HfZrSnSiO8 in Pmmm, on the lattice of HfSnGeSiO8
functional: PBEsol
average nearest-neighbor distance ⟨d_NN⟩: 1.922 Å
Zr-site bond length averaged over the 6 nearest neighbours: 2.046 Å

RhAl₂ in #225, in the PtAl₂ lattice
functional: r2SCAN
average nearest-neighbor distance ⟨d_NN⟩: 2.555 Å
Rh-site bond length averaged over the 8 nearest neighbours: 2.555 Å

AuAg₉In₂ in #65, (001) biaxial strain, ε_∥ = +2.4%, ε_⊥ = 0
functional: PBE
average nearest-neighbor distance ⟨d_NN⟩: 2.992 Å
minimum distance from Au to its nearest neighbors: 2.976 Å
distance from gold to the furthest atom in its first coordination sphere: 3.042 Å

ZrPtSe₃Te, 2D sheet, isotropic in-plane strain of +2%
functional: PBEsol
average nearest-neighbor distance ⟨d_NN⟩: 2.575 Å
z_max − z_min of the atomic positions: 3.435 Å
minimum distance from Pt to its nearest neighbors: 2.527 Å
distance from platinum to the furthest atom in its first coordination sphere: 2.674 Å

In₂GaAlO₆ in #187, [0001], [112̄0] shear strain component = +4.5%
functional: PBE
average nearest-neighbor distance ⟨d_NN⟩: 1.979 Å
minimum distance from Al to its nearest neighbors: 1.888 Å
distance from aluminum to the furthest atom in its first coordination sphere: 1.923 Å

Ga₃PSb₂ in #119, in the Ga₃AsSb₂ lattice
functional: PBEsol
average nearest-neighbor distance ⟨d_NN⟩: 2.557 Å
P-site bond length averaged over the 4 nearest neighbours: 2.474 Å

CaSnSe₂ in #166, (112̄0) biaxial strain, ε_∥ = +2.25%, ε_⊥ = 0
functional: PBE
average nearest-neighbor distance ⟨d_NN⟩: 3.043 Å
minimum distance from Ca to its nearest neighbors: 3.027 Å
distance from calcium to the furthest atom in its first coordination sphere: 3.064 Å

Sc2Ge2Te5 in P-3m1, -4.5% uniaxial strain along [1-100], other dimensions held
functional: rev-vdW-DF2
average nearest-neighbor distance ⟨d_NN⟩: 2.866 Å
minimum distance from Te to its nearest neighbors: 2.805 Å
distance from tellurium to the furthest atom in its first coordination sphere: 3.051 Å